{"compound": "zinc-blende Ge0.5Si0.5", "system": "at 600 K", "method": "r2SCAN", "lattice thermal conductivity [W/(m K)]": 64, "isotopically pure lattice thermal conductivity [W/(m K)]": 77, "lattice thermal conductivity in 100 nm grains [W/(m K)]": 22, "lattice thermal diffusivity [mm²/s]": 34, "isochoric heat capacity [MJ/(m³ K)]": 1.87, "heat capacity weighted anharmonic linewidth percent of frequency": 0.43}
{"compound": "AlOCl", "space_group": "Pca21", "system": "at 600 K", "method": "r²SCAN+rVV10", "lattice thermal conductivity [W/(m K)]": 2.9, "isotopically pure lattice thermal conductivity [W/(m K)]": 2.9, "lattice thermal conductivity in 100 nm grains [W/(m K)]": 2.8, "lattice thermal diffusivity [mm²/s]": 1.4, "isochoric heat capacity [MJ/(m³ K)]": 2.06, "heat capacity weighted anharmonic linewidth percent of frequency": 5.8}